Computed values

When a Sb atom occupying a Sn lattice site (Sb_Sn) in Ag2SnTeS2 in Imm2, No. 44 is calculated with DD-RSH-CAM, the E(0/+) - E_VBM is 0.72 eV, the E_CBM - E(0/+) is 0.51 eV, the E(-/0) - E_VBM is 1.21 eV and the E_CBM - E(-/0) is 0.02 eV. We ran r²SCAN on Ni4AuAl5 in P4/mmm, No. 123 and found that its principal component of the electric field gradient at the gold site is 4.00 ×10²¹ V/m², its Au-site field-gradient asymmetry parameter is 0.00, its magnitude of the Au quadrupole coupling constant is 52.9 MHz and its highest ν_NQR(Au) is 26.4 MHz.